DFT results

compound; space group; case; method; surface energy [J/m2]
monoclinic barium molybdate(VI); P21/m; (1 0 0) facet, 13.8 Å film; DFT (r2SCAN); 0.4
tetragonal Tl2PtCl4Br2(1 0 1) surface; I4/mmm; 11.4 Å film; DFT-PBEsol; 0.1